We ran HSE06 on r²SCAN geometries on an O atom (of a hydroxyl; neighbours Ga at 1.87 Å (which has 4 O), Ga at 1.90 Å (4 O); H at 1.000 Å; 1.0 Å from the defect) at interstitial H (charge +1; as a hydroxyl; nearest metals Ga at 2.5 Å, Ga at 2.5 Å, Zn at 2.6 Å, In at 2.9 Å and In at 3.2 Å) in amorphous InGaZnO4 of low density (4.75 g/cm³) (remark: such values missed their lab check; a learned potential made the glass; the structure isn't a minimum in HSE06) and found that its nuclear quadrupole coupling constant C_Q of ¹⁷O is 7.54 MHz and its quadrupolar asymmetry is 0.43.